First-principles data

Calculations on the (100) face of ZnGeN₂ (Pca2₁, orthorhombic) with r2SCAN yield a surface energy σ of 2.08 J/m^2.
With r2SCAN, we obtain for the (100) face of Be₅Ge₂Si₃N₁₀ (Pna2₁, orthorhombic) a surface energy σ of 2.31 J/m^2.
With r²SCAN+rVV10, we obtain for the (101) surface of Li3B13N13 (Pm) a surface energy σ of 0.38 J/m^2.
With r2SCAN, we obtain for the (010) face of Pt₂TiMg (Pmmn, orthorhombic) a surface energy σ of 1.45 J/m^2.
With r²SCAN+rVV10, we obtain for the (101̄) face of SnZnAg₂S₄ (Pm, monoclinic) a surface energy σ of 0.42 J/m^2.
Calculations on the (001) face of Al₅Ag₃S₉ (Cc, monoclinic) with r²SCAN+rVV10 yield a surface energy σ of 0.67 J/m^2.
With r²SCAN+rVV10, we obtain for the (101̄7) face of Ca₂Sr₆As₂Te₅ (R3̄m, rhombohedral) a surface energy σ of 0.66 J/m^2.
With r2SCAN, we obtain for the (202̄5) face of Co₈V₅Ti₃Li₃Si₈ (R3m, rhombohedral) (without spin polarization) (remark: may be polar) a surface energy σ of 2.43 J/m^2.
With r2SCAN, we obtain for the (100) face of TiSr₂GeO₆ (P4/mmm, tetragonal) a surface energy σ of 1.23 J/m^2.
Calculations on the (111̄) face of Ag₄₇S₂₄I (P2/m, monoclinic) with r2SCAN (remark: perhaps lowered by a distortion) yield a surface energy σ of 0.36 J/m^2.
Calculations on the (110) face of orthorhombic InAgS₂ with r²SCAN+rVV10 (remark: may be polar) yield a surface energy σ of 0.58 J/m^2.
Calculations on the (10-12) surface of Ba7Ga3 (P63mc) with r²SCAN+rVV10 yield a surface energy σ of 0.46 J/m^2.